Relaxed structures from a DFT study of Sc on Hf's site next to Y on Hf's site in HfZrO4 (Pc)

They can include metastable forms and reference structures, such as a clean host or a free molecule. Learned potentials proposed many of the starting structures, and made any amorphous part.

A periodic cell (Hf22O96ScYZr24), relaxed in HSE06:
144
Lattice="-5.2703 -10.0914 5.0721 -5.2277 5.0457 -10.1443 5.2845 -5.0457 -10.1443" pbc="T T T"
Zr -0.099 -1.146 -17.835
O -1.425 -4.997 -16.578
O -1.329 0.16 -16.463
O -2.408 -2.73 -16.052
O -0.991 -2.393 -15.994
Hf -2.404 -6.2 -15.217
Sc 0.271 -3.959 -15.14
Hf -2.434 -0.934 -15.059
O -3.85 -5.236 -13.961
O -1.232 -4.851 -13.965
O -3.806 -0.09 -13.87
O -1.145 0.237 -13.933
O -4.425 -2.786 -13.593
O -4.518 -7.931 -13.399
O -1.894 -7.229 -13.413
O 0.756 -2.812 -13.386
O -1.891 -2.111 -13.374
Zr -2.737 -8.909 -12.668
Zr -0.131 -6.206 -12.696
Zr -2.744 -3.854 -12.712
Zr 2.483 -3.859 -12.678
Zr -5.375 -6.265 -12.646
Zr -0.114 -1.193 -12.641
Zr -2.756 1.266 -12.603
O -4.041 -10.295 -11.405
O -1.402 -9.906 -11.379
O -3.996 -5.219 -11.426
O 1.247 -5.243 -11.37
O -1.376 -4.85 -11.42
O 3.879 -4.822 -11.378
O -4.029 -0.163 -11.389
O -1.399 0.192 -11.396
O -3.313 -7.895 -10.876
O -0.681 -7.238 -10.869
O 1.939 -2.87 -10.853
O -3.343 -2.834 -10.932
O -5.961 -2.221 -10.933
O -3.329 2.219 -10.851
O -5.934 -7.23 -10.847
O -0.687 -2.188 -10.843
Hf -2.406 -6.211 -10.153
Hf 2.83 -6.221 -10.16
Hf -5.051 -3.878 -10.151
Hf -2.44 -11.289 -10.121
Hf -5.017 -8.901 -10.143
Hf 0.195 -8.916 -10.127
Hf 0.202 -3.874 -10.129
Hf -2.441 -1.17 -10.143
Hf -5.059 1.194 -10.14
O -3.797 -10.248 -8.875
O -3.802 -5.237 -8.901
O -6.432 -4.868 -8.886
O -1.167 -4.881 -8.895
O 4.078 -4.845 -8.877
O -3.811 -0.165 -8.884
O -6.428 0.16 -8.925
O -1.193 0.173 -8.897
O -1.159 -9.896 -8.839
O 1.462 -5.236 -8.847
O 3.405 -7.233 -8.409
O -4.527 -2.877 -8.382
O -7.145 -2.202 -8.397
O -1.913 -2.19 -8.354
O -4.541 2.199 -8.352
O -1.896 -12.244 -8.306
O -4.519 -7.906 -8.333
O 0.789 -7.915 -8.312
O -7.167 -7.196 -8.323
O -1.881 -7.234 -8.349
O 0.745 -2.874 -8.336
Zr 2.583 -8.975 -7.745
Zr -0.13 -11.264 -7.584
Zr -2.764 -8.904 -7.596
Zr -5.391 -6.223 -7.617
Zr -0.122 -6.238 -7.621
Zr -2.771 -3.88 -7.608
Zr 2.488 -3.867 -7.591
Zr -8.022 -3.845 -7.617
Zr -5.373 -1.191 -7.586
Zr -0.16 -1.174 -7.609
Zr -2.796 1.179 -7.565
O -4.056 -0.155 -6.375
O -1.323 0.267 -6.372
O -4.039 -10.275 -6.314
O 1.213 -10.021 -6.334
O -1.452 -9.934 -6.299
O -4.017 -5.321 -6.345
O 1.249 -5.276 -6.275
O -9.261 -5.197 -6.323
O -6.642 -4.852 -6.33
O -1.379 -4.912 -6.348
O -3.373 -2.998 -5.867
O -0.651 -2.239 -5.873
O -0.689 -12.23 -5.754
O -3.302 -7.925 -5.774
O -0.6 -7.282 -5.828
O -5.976 -7.247 -5.805
O 1.974 -2.912 -5.759
O -8.629 -2.78 -5.844
O -5.96 -2.217 -5.782
O -3.43 2.251 -5.812
Hf 0.186 -13.939 -5.085
Hf -2.488 -11.296 -5.052
Hf -5.084 -8.917 -5.059
Hf -7.678 -6.202 -5.057
Hf -2.432 -6.227 -5.076
Hf -5.055 -3.903 -5.084
Hf 0.173 -3.843 -5.063
Y -2.488 -1.203 -5.055
Hf 0.023 -9.001 -4.994
O -3.837 -10.275 -3.793
O -1.24 -9.948 -3.764
O -3.811 -5.255 -3.813
O -9.085 -5.217 -3.81
O -6.453 -4.871 -3.786
O -1.184 -4.885 -3.814
O -1.184 0.232 -3.755
O -3.908 -0.145 -3.72
O -4.552 -7.915 -3.261
O -1.87 -7.279 -3.308
O -7.183 -7.221 -3.26
O -4.531 -2.856 -3.293
O 0.716 -2.814 -3.277
O -1.921 -12.286 -3.244
O -1.878 -2.205 -3.112
Zr -2.808 -8.919 -2.514
Zr -5.426 -6.244 -2.511
Zr -0.149 -6.223 -2.53
Zr -2.795 -3.866 -2.521
Zr -0.163 -1.153 -2.514
O -1.408 -9.915 -1.257
O -4.059 -5.227 -1.26
O -1.414 -4.878 -1.277
O -4.017 -10.31 -1.25
O -3.376 -7.906 -0.75
O -5.992 -7.222 -0.696
O -3.337 -2.886 -0.686
O -0.687 -2.146 -0.686
Hf -2.465 -11.26 0.008
Hf -5.11 -8.935 0.004
Hf -2.457 -6.254 -0.029
O -3.833 -5.275 1.249
O -3.829 -10.244 1.264
O -4.563 -7.891 1.813

A periodic cell (Hf22O96ScYZr24, charge -2), relaxed in HSE06:
144
Lattice="-5.2703 -10.0914 5.0721 -5.2277 5.0457 -10.1443 5.2845 -5.0457 -10.1443" pbc="T T T"
Zr -0.119 -1.208 -17.715
O -1.393 -4.904 -16.506
O -1.397 0.205 -16.467
O -0.702 -2.17 -15.952
Hf -2.403 -6.211 -15.21
Sc 0.224 -3.88 -15.21
Hf -2.401 -1.187 -15.219
O -3.807 -0.184 -13.955
O -1.194 0.196 -13.952
O -3.805 -5.23 -13.948
O -1.197 -4.871 -13.939
O -4.519 -7.907 -13.4
O -1.893 -7.23 -13.399
O -4.518 -2.873 -13.402
O 0.778 -2.829 -13.393
O -1.895 -2.165 -13.394
Zr -2.744 -8.918 -12.659
Zr -5.374 -6.225 -12.676
Zr -0.13 -6.209 -12.691
Zr -2.738 -3.871 -12.689
Zr 2.478 -3.873 -12.67
Zr -0.117 -1.175 -12.685
Zr -2.755 1.179 -12.69
O -4.076 -10.197 -11.44
O -1.306 -9.838 -11.443
O -4 -5.226 -11.405
O 1.243 -5.232 -11.394
O 3.88 -4.857 -11.397
O -1.375 -4.849 -11.398
O -3.997 -0.189 -11.42
O -1.379 0.193 -11.408
O -5.944 -7.214 -10.859
O -3.308 -2.858 -10.858
O -5.929 -2.178 -10.864
O -0.68 -2.183 -10.854
O -3.32 2.189 -10.888
O -3.31 -7.892 -10.845
O -0.676 -7.204 -10.834
O 1.949 -2.88 -10.812
Hf -5.052 1.173 -10.16
Y -2.477 -11.307 -10.121
Hf -5.068 -8.901 -10.131
Hf 0.19 -8.926 -10.144
Hf -2.418 -6.218 -10.133
Hf 2.83 -6.222 -10.139
Hf -5.044 -3.862 -10.139
Hf 0.2 -3.869 -10.132
Hf -2.419 -1.17 -10.145
O -3.801 -5.209 -8.876
O 1.45 -5.228 -8.874
O -6.434 -4.86 -8.882
O -1.176 -4.859 -8.868
O 4.08 -4.87 -8.865
O -3.819 -0.181 -8.903
O -6.436 0.186 -8.893
O -1.163 0.159 -8.888
O -3.886 -10.197 -8.817
O -1.152 -9.867 -8.82
O -4.545 2.192 -8.395
O -4.534 -7.866 -8.334
O 0.723 -7.907 -8.327
O -7.169 -7.218 -8.341
O -1.917 -7.205 -8.315
O 3.335 -7.225 -8.343
O -4.539 -2.874 -8.321
O 0.708 -2.879 -8.315
O -7.164 -2.183 -8.344
O -1.916 -2.177 -8.333
O -1.86 -12.293 -8.173
Zr -0.143 -11.275 -7.584
Zr -2.768 -8.909 -7.596
Zr 2.494 -8.917 -7.598
Zr -5.4 -6.216 -7.601
Zr -0.136 -6.235 -7.603
Zr -8.027 -3.856 -7.602
Zr -2.768 -3.857 -7.592
Zr 2.487 -3.866 -7.6
Zr -5.396 -1.168 -7.594
Zr -0.142 -1.18 -7.598
Zr -2.802 1.175 -7.584
O -3.992 -0.297 -6.358
O -4.016 -10.286 -6.305
O 1.228 -10.268 -6.322
O -1.399 -9.899 -6.304
O -9.285 -5.232 -6.333
O -4.027 -5.24 -6.329
O 1.225 -5.228 -6.334
O -6.66 -4.866 -6.336
O -1.398 -4.867 -6.329
O -1.381 0.168 -6.342
O -3.4 2.085 -5.898
O -3.33 -7.904 -5.785
O 1.911 -7.907 -5.787
O -5.959 -7.239 -5.797
O -0.705 -7.231 -5.783
O -8.589 -2.855 -5.799
O -3.316 -2.897 -5.759
O 1.92 -2.854 -5.782
O -5.966 -2.208 -5.785
O -0.713 -2.195 -5.794
O -0.673 -12.252 -5.713
Hf 0.195 -13.966 -5.052
Hf -2.437 -11.274 -5.06
Hf -5.067 -8.919 -5.062
Hf 0.182 -8.92 -5.066
Hf -7.699 -6.227 -5.066
Hf -2.444 -6.219 -5.067
Hf -5.073 -3.875 -5.061
Hf 0.181 -3.87 -5.073
Hf -2.468 -1.161 -5.08
O -3.815 -10.279 -3.791
O -1.196 -9.904 -3.79
O -9.061 -5.218 -3.811
O -3.817 -5.229 -3.8
O -6.45 -4.881 -3.824
O -1.196 -4.864 -3.809
O -3.834 -0.206 -3.792
O -1.202 0.183 -3.814
O -4.529 -7.915 -3.276
O -7.173 -7.235 -3.277
O -1.914 -7.22 -3.262
O -4.562 -2.879 -3.25
O 0.697 -2.871 -3.265
O -1.927 -2.175 -3.255
O -1.931 -12.258 -3.23
Zr -2.775 -8.909 -2.53
Zr -5.413 -6.231 -2.523
Zr -0.146 -6.226 -2.54
Zr -2.785 -3.857 -2.529
Zr -0.162 -1.176 -2.535
O -4.026 -10.283 -1.258
O -1.396 -9.897 -1.257
O -4.009 -5.247 -1.253
O -1.398 -4.861 -1.272
O -5.909 -7.284 -0.783
O -3.308 -7.925 -0.712
O -3.346 -2.861 -0.719
O -0.728 -2.19 -0.735
Hf -2.451 -11.259 0.001
Hf -5.077 -8.921 -0.004
Hf -2.451 -6.219 0.001
O -3.833 -10.28 1.273
O -3.828 -5.227 1.27
O -4.554 -7.913 1.8

A periodic cell (Hf22O96ScYZr24), relaxed in DD-r2SCAN (20.5% exact exchange):
144
Lattice="-5.2573 -10.0683 5.0593 -5.2122 5.0342 -10.1186 5.2723 -5.0342 -10.1186" pbc="T T T"
Zr -0.095 -1.145 -17.788
O -1.405 -4.977 -16.53
O -1.315 0.16 -16.42
O -2.415 -2.735 -15.991
O -0.995 -2.389 -15.94
Hf -2.396 -6.182 -15.179
Sc 0.265 -3.956 -15.109
Hf -2.427 -0.93 -15.023
O -3.843 -5.233 -13.926
O -1.235 -4.833 -13.93
O -1.15 0.246 -13.899
O -3.803 -0.097 -13.84
O -4.418 -2.791 -13.545
O -4.512 -7.924 -13.353
O -1.896 -7.202 -13.368
O 0.745 -2.817 -13.342
O -1.893 -2.094 -13.329
Zr -0.128 -6.193 -12.662
Zr -2.732 -3.846 -12.678
Zr -2.727 -8.89 -12.636
Zr -5.357 -6.249 -12.615
Zr 2.478 -3.853 -12.647
Zr -0.11 -1.187 -12.608
Zr -2.746 1.259 -12.572
O -4.021 -10.274 -11.374
O -3.975 -5.21 -11.396
O -1.362 -4.836 -11.388
O -4.007 -0.167 -11.361
O -1.384 0.195 -11.365
O -1.388 -9.881 -11.349
O 1.253 -5.235 -11.342
O 3.879 -4.806 -11.349
O -3.329 -2.832 -10.888
O -5.94 -2.212 -10.89
O -3.299 -7.881 -10.834
O -5.913 -7.209 -10.806
O -0.674 -7.219 -10.827
O 1.939 -2.867 -10.813
O -0.68 -2.178 -10.802
O -3.313 2.208 -10.811
Hf -2.433 -11.261 -10.095
Hf -5.003 -8.883 -10.116
Hf 0.196 -8.899 -10.1
Hf -2.399 -6.195 -10.126
Hf 2.824 -6.205 -10.134
Hf -5.036 -3.872 -10.124
Hf 0.204 -3.868 -10.103
Hf -2.432 -1.165 -10.117
Hf -5.044 1.187 -10.116
O -3.795 -10.233 -8.854
O -3.798 -5.234 -8.881
O -1.17 -4.862 -8.873
O -6.421 -4.85 -8.866
O 4.062 -4.827 -8.855
O -3.807 -0.174 -8.866
O -6.415 0.166 -8.904
O -1.196 0.182 -8.876
O -1.162 -9.867 -8.82
O 1.453 -5.231 -8.829
O 3.386 -7.204 -8.374
O -7.132 -2.186 -8.364
O -1.898 -12.206 -8.274
O -4.514 -7.899 -8.3
O 0.778 -7.908 -8.28
O -7.155 -7.168 -8.291
O -1.884 -7.207 -8.316
O -4.521 -2.884 -8.347
O 0.736 -2.878 -8.304
O -1.915 -2.174 -8.32
O -4.537 2.182 -8.321
Zr 2.577 -8.952 -7.722
Zr -0.127 -11.238 -7.563
Zr -2.754 -8.886 -7.576
Zr -5.375 -6.208 -7.598
Zr -0.119 -6.223 -7.601
Zr -2.76 -3.875 -7.587
Zr 2.484 -3.86 -7.573
Zr -7.997 -3.839 -7.597
Zr -5.355 -1.189 -7.569
Zr -0.157 -1.17 -7.59
Zr -2.786 1.175 -7.549
O -4.036 -0.159 -6.361
O -1.31 0.271 -6.356
O -4.018 -10.255 -6.296
O 1.222 -10.008 -6.313
O -1.438 -9.908 -6.284
O -3.997 -5.315 -6.328
O 1.255 -5.266 -6.262
O -9.226 -5.189 -6.305
O -1.365 -4.898 -6.329
O -6.616 -4.839 -6.314
O -0.594 -7.26 -5.799
O -5.954 -7.226 -5.776
O -3.356 -3.001 -5.836
O -8.601 -2.778 -5.816
O -5.94 -2.209 -5.753
O -0.64 -2.229 -5.844
O -3.422 2.244 -5.787
O -0.682 -12.198 -5.724
O -3.288 -7.913 -5.744
O 1.975 -2.912 -5.728
Hf 0.187 -13.91 -5.07
Hf -2.425 -6.212 -5.062
Hf -5.042 -3.897 -5.07
Hf -2.48 -11.268 -5.039
Hf 0.029 -8.982 -4.982
Hf -5.07 -8.898 -5.046
Hf -7.658 -6.187 -5.045
Hf 0.173 -3.837 -5.05
Y -2.481 -1.2 -5.042
O -3.832 -10.259 -3.785
O -1.24 -9.917 -3.758
O -3.81 -5.253 -3.804
O -9.067 -5.212 -3.803
O -6.443 -4.853 -3.779
O -1.19 -4.864 -3.804
O -3.905 -0.151 -3.715
O -1.186 0.239 -3.747
O -1.873 -7.25 -3.287
O -4.526 -2.862 -3.272
O 0.705 -2.82 -3.256
O -1.924 -12.246 -3.224
O -4.547 -7.909 -3.241
O -7.171 -7.194 -3.242
O -1.884 -2.185 -3.085
Zr -2.799 -8.9 -2.507
Zr -5.41 -6.228 -2.505
Zr -0.148 -6.207 -2.523
Zr -2.786 -3.859 -2.514
Zr -0.159 -1.147 -2.506
O -1.396 -9.89 -1.253
O -4.039 -5.22 -1.254
O -1.4 -4.862 -1.272
O -3.998 -10.29 -1.246
O -3.363 -7.891 -0.734
O -5.973 -7.202 -0.68
O -3.324 -2.885 -0.668
O -0.679 -2.136 -0.667
Hf -2.459 -11.234 0.008
Hf -5.096 -8.916 0.005
Hf -2.451 -6.236 -0.027
O -3.829 -5.269 1.248
O -3.827 -10.229 1.26
O -4.558 -7.883 1.819

A periodic cell (Hf22O96ScYZr24, charge -2), relaxed in DD-r2SCAN (20.5% exact exchange):
144
Lattice="-5.2573 -10.0683 5.0593 -5.2122 5.0342 -10.1186 5.2723 -5.0342 -10.1186" pbc="T T T"
Zr -0.114 -1.203 -17.673
O -1.378 -4.889 -16.462
O -1.383 0.208 -16.426
O -0.693 -2.16 -15.9
Hf -2.395 -6.195 -15.172
Sc 0.222 -3.876 -15.173
Hf -2.392 -1.181 -15.181
O -3.801 -5.225 -13.916
O -1.2 -4.854 -13.906
O -3.803 -0.192 -13.923
O -1.197 0.203 -13.92
O -4.513 -7.901 -13.355
O -1.895 -7.202 -13.354
O -4.513 -2.879 -13.356
O 0.768 -2.835 -13.347
O -1.897 -2.149 -13.35
Zr -0.126 -6.195 -12.659
Zr -2.728 -3.864 -12.656
Zr -0.115 -1.172 -12.653
Zr -2.746 1.175 -12.658
Zr -2.735 -8.899 -12.628
Zr -5.358 -6.21 -12.645
Zr 2.474 -3.867 -12.639
O -4.058 -10.176 -11.411
O -1.293 -9.81 -11.414
O -3.979 -5.219 -11.376
O 1.25 -5.224 -11.366
O -1.362 -4.834 -11.368
O 3.88 -4.842 -11.368
O -3.977 -0.192 -11.391
O -1.366 0.196 -11.379
O -3.297 -7.878 -10.804
O -5.924 -7.193 -10.818
O -0.668 -7.183 -10.791
O -3.295 -2.856 -10.817
O 1.949 -2.879 -10.769
O -5.908 -2.168 -10.822
O -0.674 -2.174 -10.812
O -3.307 2.179 -10.848
Y -2.47 -11.281 -10.097
Hf -5.055 -8.883 -10.106
Hf 0.191 -8.908 -10.118
Hf -2.411 -6.201 -10.108
Hf 2.824 -6.205 -10.114
Hf -5.031 -3.857 -10.114
Hf 0.2 -3.863 -10.107
Hf -2.412 -1.165 -10.12
Hf -5.039 1.168 -10.135
O -3.799 -5.206 -8.857
O 1.438 -5.224 -8.855
O -6.425 -4.842 -8.862
O -3.817 -0.189 -8.884
O -6.427 0.193 -8.873
O -1.169 0.167 -8.868
O -3.883 -10.18 -8.797
O -1.154 -9.837 -8.8
O 4.062 -4.851 -8.847
O -1.181 -4.84 -8.848
O -4.54 2.174 -8.363
O -4.529 -7.86 -8.301
O 0.716 -7.9 -8.294
O -7.158 -7.19 -8.308
O -1.919 -7.177 -8.283
O 3.319 -7.197 -8.312
O -4.534 -2.88 -8.288
O 0.698 -2.884 -8.283
O -7.153 -2.168 -8.312
O -1.918 -2.161 -8.301
O -1.865 -12.251 -8.135
Zr -0.139 -11.247 -7.564
Zr -2.759 -8.89 -7.578
Zr 2.49 -8.897 -7.579
Zr -5.384 -6.2 -7.583
Zr -0.134 -6.219 -7.585
Zr -2.759 -3.85 -7.573
Zr 2.482 -3.859 -7.582
Zr -8.004 -3.849 -7.584
Zr -5.381 -1.165 -7.577
Zr -0.14 -1.176 -7.58
Zr -2.793 1.168 -7.566
O -3.997 -10.267 -6.29
O 1.234 -10.248 -6.305
O -1.386 -9.872 -6.288
O -9.251 -5.224 -6.317
O -4.007 -5.232 -6.312
O 1.231 -5.221 -6.318
O -6.633 -4.851 -6.319
O -1.385 -4.852 -6.313
O -3.971 -0.305 -6.345
O -1.367 0.17 -6.325
O -3.384 2.068 -5.87
O -3.317 -7.891 -5.756
O 1.911 -7.893 -5.758
O -5.94 -7.218 -5.768
O -0.699 -7.21 -5.754
O -8.563 -2.853 -5.771
O 1.919 -2.852 -5.753
O -5.947 -2.199 -5.757
O -0.707 -2.186 -5.766
O -0.666 -12.219 -5.684
O -3.303 -2.897 -5.729
Hf 0.181 -8.902 -5.053
Hf -7.679 -6.211 -5.054
Hf -2.438 -6.203 -5.055
Hf 0.181 -3.864 -5.061
Hf -2.46 -1.158 -5.067
Hf 0.194 -13.936 -5.04
Hf -2.431 -11.247 -5.048
Hf -5.054 -8.901 -5.049
Hf -5.06 -3.869 -5.048
O -3.813 -10.264 -3.785
O -1.201 -9.875 -3.784
O -9.047 -5.216 -3.804
O -3.816 -5.225 -3.794
O -6.442 -4.862 -3.817
O -1.202 -4.845 -3.802
O -3.832 -0.214 -3.786
O -1.207 0.19 -3.806
O -4.526 -7.909 -3.257
O -7.163 -7.207 -3.257
O -1.935 -12.218 -3.211
O -1.918 -7.192 -3.242
O -4.558 -2.884 -3.231
O 0.687 -2.876 -3.246
O -1.93 -2.158 -3.235
Zr -2.767 -8.891 -2.524
Zr -5.398 -6.215 -2.518
Zr -0.146 -6.21 -2.534
Zr -2.777 -3.851 -2.524
Zr -0.16 -1.172 -2.529
O -4.007 -10.264 -1.256
O -1.384 -9.871 -1.254
O -3.99 -5.239 -1.251
O -1.387 -4.847 -1.268
O -5.886 -7.262 -0.767
O -3.295 -7.913 -0.696
O -3.334 -2.859 -0.704
O -0.722 -2.181 -0.72
Hf -2.446 -11.232 0
Hf -5.064 -8.904 -0.004
Hf -2.446 -6.204 0.001
O -3.832 -10.265 1.266
O -3.826 -5.222 1.265
O -4.551 -7.907 1.807

A periodic cell (Hf22O96ScYZr24), relaxed in r2SCAN:
144
Lattice="-5.2808 -10.1022 5.078 -5.2348 5.0511 -10.1561 5.2962 -5.0511 -10.1561" pbc="T T T"
Zr -0.094 -1.147 -17.857
O -1.41 -4.993 -16.587
O -1.321 0.166 -16.48
O -2.437 -2.745 -16.045
O -0.988 -2.391 -15.994
Hf -2.405 -6.203 -15.238
Sc 0.269 -3.974 -15.168
Hf -2.434 -0.928 -15.082
O -3.854 -5.254 -13.978
O -1.236 -4.848 -13.98
O -1.149 0.249 -13.951
O -3.815 -0.1 -13.889
O -4.446 -2.806 -13.59
O -4.536 -7.954 -13.404
O -1.907 -7.225 -13.419
O 0.745 -2.829 -13.39
O -1.907 -2.098 -13.376
Zr -2.737 -8.921 -12.685
Zr -5.379 -6.27 -12.664
Zr -0.128 -6.214 -12.712
Zr -2.744 -3.858 -12.727
Zr 2.49 -3.865 -12.696
Zr -0.11 -1.192 -12.659
Zr -2.757 1.265 -12.62
O -4.041 -10.311 -11.413
O -1.398 -9.914 -11.387
O 1.256 -5.253 -11.382
O -3.995 -5.228 -11.435
O -1.371 -4.852 -11.426
O 3.894 -4.821 -11.389
O -4.028 -0.168 -11.399
O -1.393 0.196 -11.405
O -3.314 -7.905 -10.873
O -0.678 -7.246 -10.865
O 1.949 -2.875 -10.851
O -3.341 -2.841 -10.923
O -5.965 -2.22 -10.927
O -5.938 -7.234 -10.843
O -0.682 -2.188 -10.839
O -3.328 2.218 -10.848
Hf -5.023 -8.912 -10.157
Hf -2.408 -6.215 -10.166
Hf 2.838 -6.225 -10.175
Hf -5.056 -3.885 -10.165
Hf -2.441 -1.169 -10.158
Hf -5.065 1.192 -10.155
Hf -2.442 -11.3 -10.135
Hf 0.199 -8.929 -10.139
Hf 0.206 -3.881 -10.143
O -3.806 -10.269 -8.886
O -1.162 -9.898 -8.851
O -3.81 -5.255 -8.913
O 1.464 -5.251 -8.862
O -6.445 -4.863 -8.9
O -1.17 -4.876 -8.905
O 4.083 -4.84 -8.89
O -3.818 -0.177 -8.899
O -6.437 0.168 -8.936
O -1.197 0.185 -8.909
O 3.396 -7.224 -8.405
O -4.546 -2.898 -8.377
O -7.167 -2.191 -8.396
O -4.56 2.186 -8.351
O -1.909 -12.246 -8.306
O -4.537 -7.928 -8.331
O 0.779 -7.937 -8.311
O -7.191 -7.189 -8.322
O -1.895 -7.229 -8.347
O 0.735 -2.89 -8.336
O -1.928 -2.178 -8.35
Zr 2.591 -8.981 -7.751
Zr -0.125 -11.276 -7.593
Zr -2.765 -8.916 -7.607
Zr -5.397 -6.228 -7.631
Zr -0.118 -6.245 -7.631
Zr -8.031 -3.852 -7.628
Zr -2.771 -3.888 -7.618
Zr 2.496 -3.872 -7.604
Zr -5.377 -1.193 -7.601
Zr -0.155 -1.174 -7.623
Zr -2.796 1.178 -7.581
O -4.054 -0.163 -6.383
O -1.317 0.275 -6.377
O -4.039 -10.29 -6.317
O 1.227 -10.04 -6.335
O -1.447 -9.942 -6.304
O -4.018 -5.336 -6.349
O 1.259 -5.285 -6.282
O -9.269 -5.208 -6.326
O -6.647 -4.853 -6.334
O -1.373 -4.915 -6.349
O -3.37 -3.012 -5.855
O -0.642 -2.24 -5.866
O -3.302 -7.937 -5.762
O -5.981 -7.254 -5.796
O -0.595 -7.288 -5.817
O -8.639 -2.785 -5.836
O -5.965 -2.218 -5.771
O -3.436 2.251 -5.805
O -0.685 -12.241 -5.743
O 1.984 -2.918 -5.748
Hf 0.189 -13.957 -5.092
Hf -2.49 -11.306 -5.06
Hf -5.091 -8.928 -5.068
Hf -7.689 -6.207 -5.066
Hf -2.435 -6.233 -5.083
Hf -5.063 -3.911 -5.092
Hf 0.176 -3.851 -5.072
Y -2.487 -1.204 -5.064
Hf 0.031 -9.014 -5.002
O -3.845 -10.296 -3.799
O -1.242 -9.947 -3.771
O -3.823 -5.274 -3.818
O -9.102 -5.232 -3.818
O -6.467 -4.868 -3.793
O -1.191 -4.876 -3.818
O -1.187 0.242 -3.763
O -3.918 -0.155 -3.729
O -4.573 -7.938 -3.254
O -1.888 -7.269 -3.296
O -7.207 -7.216 -3.254
O -4.551 -2.874 -3.286
O 0.703 -2.832 -3.27
O -1.937 -12.283 -3.236
O -1.896 -2.189 -3.094
Zr -2.811 -8.929 -2.519
Zr -5.433 -6.249 -2.516
Zr -0.149 -6.227 -2.534
Zr -2.799 -3.873 -2.526
Zr -0.158 -1.151 -2.518
O -1.405 -9.921 -1.255
O -4.061 -5.237 -1.256
O -1.411 -4.876 -1.272
O -4.019 -10.325 -1.248
O -3.378 -7.915 -0.735
O -6 -7.228 -0.68
O -3.339 -2.891 -0.669
O -0.683 -2.145 -0.668
Hf -2.469 -11.271 0.004
Hf -5.117 -8.947 0.001
Hf -2.461 -6.257 -0.029
O -3.84 -10.266 1.263
O -3.841 -5.29 1.252
O -4.582 -7.913 1.825
